With DFT (PBEsol), we obtain for PtMnBr6 [R-3] (remark: not the ground state) a B0 of 32 GPa.
With DFT (PBEsol), we obtain for ZnHg2MgTe4 [R3m] a B0 of 42 GPa.
With PET-OMAD-S (machine-learned potential), we obtain for Ta2CaO6 [C2/m] a B0 of 101 GPa.
With rVV10, we obtain for VMgI4 [R-3m] a B0 of 22 GPa.
With DFT (PBEsol), we obtain for Bi3In8P5 [I-4m2] a B0 of 51 GPa.
Calculations on Al8P3As4Sb [Pm] with DFT (PBEsol) yield a B0 of 74 GPa.
Calculations on LiAsN2 [I-42d] with DFT (PBEsol) yield a B0 of 107 GPa.
With PET-OMAD-S (machine-learned potential), we obtain for Ge [Cmcm] a B0 of 54 GPa. Experimentally, Ge (Fd-3m) has a bulk modulus of 77.2 GPa (isothermal).
With PET-MAD-S 1.6 (machine-learned potential), we obtain for YInH6 [R-3m] a B0 of 56 GPa.
Calculations on TaRu3B [Pm-3m] with SevenNet-0 (machine-learned potential) yield a B0 of 258 GPa.
With DFT (r2SCAN), we obtain for Mg3Cu6AlGa2 [C2/m] a B0 of 100 GPa.
Calculations on TiOsCoGa [F-43m] with DFT (PBEsol) yield a B0 of 235 GPa.